Simulation summary

compound	symmetry	system	method	result
hexagonal Ru5Ir	P-62m	-	r2SCAN+SOC	density of states within about 0.2 eV of the Fermi energy 0.758 states/eV per atom
tetragonal AgAlO2(110) surface	I-42d	8.7 Å film	DFT (PBEsol)	theoretical smallest direct gap 1.215 eV
NaZnP	P63/mmc	Li substituting for Zn, 1 in 8	DFT (r2SCAN)	cell parameter a 4.006 Å; length of lattice vector c 8.586 Å; average nearest-neighbor distance at the 3-coordinate dopant site 2.324 Å; change in cell volume per atom 0.013 %
Cu3SbTe4	I-42m	Zn substituting for Cu (site 2 of 2), 1 in 12	r2SCAN+SOC	density of states within about 0.4 eV of the Fermi energy 0.343 states/eV per atom